First-principles data

tetragonal Ti₂WCu(1 1 0) slab (P4/mmm), 6.7 Å thick layer
functional: EAM (force field)
surface energy: 1.75 J/m2

rhombohedral ZrTi₃CrC₅ (R3m), V(C) (q = 0) defect (site 1 of 5), 40-atom supercell
functional: DFT-r2SCAN
remark: doubtful: the cells may differ in a second way, such as a distortion that only some of them made, so their differences needn't come from the stated change
density of states within about 0.4 eV of the Fermi level: 0.323 states/eV per atom

Cu3Ga3SiSe8 (P-4)
functional: HISS
theoretical widest gap near the Fermi level: 2.595 eV
theoretical gap between filled and empty levels: 2.595 eV

tetragonal MgZr₂As₂(1 0 0) slab (P4/mbm), 14.6 Å thick layer
functional: DFT-PBEsol
density of states within about 0.2 eV of the Fermi level: 0.784 states/eV per atom

Ag2SnSSe2 (Cmc21), (010) surface, 10.9 Å film
functional: r2SCAN+rVV10
ionization energy: 5.72 eV

3R-YCuO₂, Ca(Y) defect, 1/7 substitution
functional: DFT-r2SCAN
lattice constant a: 3.520 Å
lattice constant c: 17.14 Å
mean distance from the doped site to its 6 nearest neighbours: 2.361 Å
change in volume per atom: 0.110 %

KF (Pm-3m), (110) surface, 13.5 Å film
functional: DFT-r2SCAN
ionization energy: 5.78 eV
experimental value: KF (Fm-3m): ionisation energy 10.44 eV (photoelectric threshold)

monoclinic Ag₂HgGeS₃Se(0 1 0) slab (Cm), 11.9 Å thick layer
functional: DFT-r2SCAN
surface energy: 0.34 J/m2

SrMg2SnSi (I4mm), (100) surface, 9.2 Å film
functional: DFT-r2SCAN
surface energy: 0.86 J/m2

triclinic GaAl₄BP₆ (P1), Al(P) (q = 0) defect (site 4 of 6), supercell size: 24 atoms, reference: pure elements
functional: PET-OMat-S+D3(BJ) (machine-learned potential)
formation energy: 4.01 eV

SrHf14Si9 (Cm), close pair
functional: DFT-PBEsol
remark: doubtful
interaction energy of the pair (negative for attraction): -0.422 eV

tetragonal ScPtCu (I4mm)
functional: DFT-PBEsol
density of states within about 0.2 eV of the Fermi level: 0.528 states/eV per atom
mean Fermi velocity: 4.340 10⁵ m/s

hexagonal ScCu₅ (P6/mmm), Ag(Cu) defect (6-fold site), 1/30 substitution
functional: PET-MAD-S 1.6 (machine-learned potential)
substitution energy: 0.46 eV

cubic CdPb₃S₄ (Pm3̄m)
functional: r2SCAN+rVV10
density: 7.216 g/cm³
mean distance to the nearest neighbour: 2.916 Å
lattice constant a: 5.833 Å
mean distance from Pb to its 6 nearest neighbours: 2.916 Å
mean distance from Cd to its 6 nearest neighbours: 2.916 Å

tetragonal BaAg₃In₄ (P4/mmm)
functional: DFT-r2SCAN
density of states within about 0.4 eV of the Fermi level: 0.427 states/eV per atom

wolframite-type zinc molybdate(0 0 1) slab, 7.3 Å thick layer
functional: r2SCAN+rVV10
surface energy: 1.26 J/m2

hexagonal Bi₃CuGeSe₇ (P6₃)
functional: DFT-r2SCAN
formation energy: -0.34 eV/atom

rhombohedral tin sesquiselenide(0001) slab (R3̄c), 6.5 Å thick layer
functional: TM
ionization energy: 5.01 eV

trigonal MgAuP (P3m1)
functional: DFT-PBEsol
density of states within about 0.2 eV of the Fermi level: 0.199 states/eV per atom
shear modulus (Hill average): 18.79 GPa
Young's modulus (Hill average): 52.16 GPa
elastic constant C11: 124.6 GPa
elastic constant C12: 79.41 GPa
elastic constant C13: 33.00 GPa

orthorhombic Cs₂MgZnAg₂S₄ (C222)
functional: DFT-PBEsol
remark: doubtful
mean electron effective mass: 0.42 m_e

monoclinic Si₂CN₄ (Pc), Ge(N) defect (3-fold site), 1/16 substitution
functional: DFT-HSE06
remark: doubtful: two programs disagree under PBEsol
change in volume per atom: 4.742 %

tetragonal In₃Ga₂As₃Sb₂ (I4̄m2), V(Ga) (q = 0) defect, supercell size: 30 atoms, reference: pure elements
functional: DFT-PBEsol
formation energy: 2.34 eV

Ru2Ni3PtAl6 (P4/mmm), Ge substituting for Al (site 1 of 3), 8.33% Ge
functional: DFT-r2SCAN
density of states within about 0.4 eV of the Fermi level: 0.395 states/eV per atom

hexagonal MgAg₃Zn₃(0001) slab (P6₃/m), 9.0 Å thick layer
functional: DFT (LDA)
density of states within about 0.2 eV of the Fermi level: 0.403 states/eV per atom